Al6 Au1 Ca1 (P4/mmm) / vdW-DF-cx / formation enthalpy -0.29 eV/atom
Pb3 S1 Se1 Te1 (C2/m) / GGA-PBEsol / formation enthalpy -0.47 eV/atom
Al5 Cu3 (Amm2) / HISS / electronic DOS in a window of about ±0.2 eV centered on the Fermi energy 0.224 states/eV per atom
In1 Ni2 Pd1 Sb1 (P3m1), under an applied pressure of 7.5 GPa / HSE / minimum optical phonon frequency ω_min at the Γ point (imaginary modes negative) 96.09 cm⁻¹
As1 Cu2 P1 Pt2 S4 (Cm) / GGA-PBEsol / electronic DOS in a window of about ±0.4 eV centered on the Fermi energy 0.171 states/eV per atom / largest normal-mode wavenumber at the simulation cell's Brillouin-zone center 433.1 cm⁻¹ / PtCuPS2–PtCuAsS2 mixing energy (Cmc21 endmembers as reference) 4.225 meV/atom
La6Sb3Se2S (C2/m), -3% uniaxial strain along [010] / r²SCAN / maximum distance from La to its first-shell neighbors 3.230 angstrom / mean strain normal to the load axis 0.309 %
Ag1 Se2 Y1 (P3m1) / r²SCAN / conduction-band effective mass 0.86 m_0
Au1 Bi1 O8 W2 (I-4) / MACE-MPA-0 (machine-learned potential) (remark: without LO-TO splitting) / top zone-centre optical mode 830 cm⁻¹